Crystal  Symmetry  Functional  net magnetic moment μ [Bohr magnetons per atom]
monoclinic EuSr<sub>2</sub>SbO<sub>6</sub>  P2<sub>1</sub>/c  r²SCAN  0.60
monoclinic PbFe<sub>2</sub>As<sub>2</sub>O<sub>10</sub>H<sub>2</sub>  C2/m  r2SCAN+U  0.00
orthorhombic WBiO<sub>4</sub>  Cmcm  r2SCAN+U  0.17
orthorhombic CoMoP  Pnma  r²SCAN  0.05
monoclinic TaMnSr<sub>2</sub>O<sub>6</sub>  P2<sub>1</sub>/c  r2SCAN+U  0.00
orthorhombic MnCa<sub>2</sub>As<sub>2</sub>  Cmc2<sub>1</sub>  r²SCAN  0.00
orthorhombic SnMnSb<sub>2</sub>O<sub>8</sub>  Cmmm  r2SCAN+U  0.00
monoclinic FePO4  P21/c  r2SCAN+U  0.00